* an O vacancy with added 2 F near the interface of orthorhombic HfO2(100) on amorphous SiO2, 0.7 Å into the orthorhombic HfO2 from interface 1: HISS (remark: one site in one model; shallow levels aren't counted; includes a wider rearrangement of the stack) stable charge with the Fermi level at the VBM of orthorhombic HfO2 2 e, stable charge with the Fermi level at the CBM of orthorhombic HfO2 -2 e